Computed values

Within r²SCAN, orthorhombic YPtAl in Pnma (remark: metallic, and in good metals electrons carry most of the heat) is found to have a Pugh's ratio B/G of 3.31, a longitudinal wave speed cL of 4.40 km/s, a vt of 2.04 km/s, a mean sound velocity vm of 2.30 km/s, a TD of 254 K and a κph,min of 0.65 W/mK.

Within r²SCAN, CaPd3In2 in P63/mmc is found to have an In NQCC (absolute value) of 176 MHz and a highest In NQR frequency of 29.3 MHz.

monoclinic Te2O5 (tellurium pentoxide) in P21 was studied in r2SCAN + spin-orbit coupling, where its VB spin splitting equals 5 meV, its conduction-band spin splitting Δc equals 9 meV and its conduction-band spin-splitting coefficient α equals 0.11 eV Å.

cubic SrPt4Bi12 in Im-3 was studied in r2SCAN+rVV10, where its CIELAB lightness equals 82, its CIELAB a* (+ red, − green) equals -1, its b* equals 3 and its C* (CIELAB color) equals 3.

Within HSE06, triclinic Rb6RhF12 in P-1 is found to have a computed band gap Eg of 2.3 eV.

triclinic C8H5BF3IO4 in P-1 was studied in r2SCAN+rVV10 shifted to the HSE06 gap, where its zero-frequency electronic refractive index equals 1.78, its electronic dielectric constant equals 3.17, its index of refraction n for 589 nm light equals 1.82, its Δn (long-wavelength limit) equals 0.421, its Δn(589 nm) equals 0.467 and its Abbe number Vd equals 25.

Within r²SCAN, orthorhombic CaAu4In in Cmmm is found to have a V/N of 20 Å3/atom.

γ-magnesium silver antimonide was studied in r2SCAN+rVV10, where its absorptive part of the interband relative permittivity at 0.5 eV equals 0.38, its absorptive part of the interband relative permittivity at 0.75 eV equals 4.6, its absorptive part of the interband relative permittivity at 1 eV equals 6.2, its absorptive part of the interband relative permittivity at 1.25 eV equals 7.2, its absorptive part of the interband relative permittivity at 1.5 eV equals 8.3 and its absorptive part of the interband relative permittivity at 2 eV equals 11.